Computed values

| formula | space group | functional | result |
|---|---|---|---|
| Li6O6Se | #148 | r2SCAN meta-GGA | nearest-neighbour Se–O distance 1.82 Å; nearest-neighbour Li–O distance 1.93 Å |
| Br6GeSnTl2 | #14 | r²SCAN+rVV10 | nearest-neighbour Ge–Br distance 2.78 Å; nearest-neighbour Sn–Br distance 2.93 Å; nearest-neighbour Tl–Br distance 3.29 Å |
| KPb2Br5 | P21/c | r²SCAN+rVV10 | nearest-neighbour Pb–Br distance 2.97 Å; nearest-neighbour K–Br distance 3.33 Å |
| Ga5Sc4Y | #123 | r2SCAN meta-GGA | nearest-neighbour Sc–Ga distance 2.89 Å; nearest-neighbour Y–Ga distance 3.07 Å |